Computed values

## V_O + 2 H near the a-Al2O3/a-InGa3Zn2O8 interface, 0.7 Å from interface 1 on the amorphous Al2O3 side
r2SCAN results
remark: one site in one model; a lower structure may be missing; the passivant doesn't stay bonded at the defect; includes a wider rearrangement of the stack; an unsure charge correction; not checked against measurements
energy gained by binding 2 separate interstitial H atoms from 4.1 Å into a-Al2O3 (positive if bound), EF at the top of the a-InGa3Zn2O8 valence band: 0.40 eV
binding energy, positive = bound, referenced to 2 separate H interstitial atoms 4.1 Å into the amorphous Al2O3, at EF = EC(a-InGa3Zn2O8): 0.40 eV